Calculated properties

Within r2SCAN, of the electrons alone, at long wavelengths, K2AuSb (Cmcm, #63) is found to have a birefringence of 0.736 and a refractive index of 2.644.

ScNb2As (Cmcm, #63) was studied in anisotropic Eliashberg theory in PBEsol, where its superconducting temperature by anisotropic Eliashberg theory equals 0.0 K.

Within DFT (r2SCAN), Nd6Ti8O25 (P-1, #2) is found to have a static permittivity of 50.6.

Within DFT (r2SCAN), LuNi2Ge2 (I4/mmm, #139) is found to have a net moment of 0.00 μB/atom.